With HSE, we obtain for Mg2HgAs2 (P3m1) a volume per atom of 22 Å3/atom.
With optB88-vdW, we obtain for TiPd2Al (P63/mmc) a near-Fermi-level density of states (DOS, window half-width ≈ 0.4 eV) of 0.711 states/eV per atom.